DFT results

When O vacancy near the amorphous ZrO₂/amorphous SiO₂ interface (1.3 Å into the amorphous ZrO2 from interface 2, at a site bonded to 3 Zr) is calculated with HSE06 (remark: one site in one model; the glass itself may hold the carrier; the defect moves or rebonds away from this site; a nearby site is lower; a lower state of another sort isn't counted; a lower structure may be missing; this method missed its lab check), the E(+2/0) − E_V, with E_V of amorphous ZrO₂ is 4.60 eV, the E_c − E(+2/0), amorphous ZrO₂ is 0.46 eV, the E(+2/0) − E_V, with E_V of amorphous SiO₂ is 5.08 eV and the E_c − E(+2/0), amorphous SiO₂ is 2.39 eV. When O vacancy near the amorphous ZrO₂/amorphous Al₂O₃ interface (1.9 Å into the amorphous Al2O3 from interface 1, at a site bonded to 3 Al) is calculated with HSE06 (remark: one site in one model; one charge is only metastable; the glass itself may hold the carrier; includes a wider rearrangement of the stack; not converged with the cell's size; a lower structure may be missing; this method missed its lab check), the E(+2/+1) − E_V, with E_V of amorphous ZrO₂ is 6.02 eV, the E_c − E(+2/+1), amorphous ZrO₂ is -0.95 eV, the E(+2/+1) − E_V, with E_V of amorphous Al₂O₃ is 6.00 eV and the E_c − E(+2/+1), amorphous Al₂O₃ is -0.56 eV.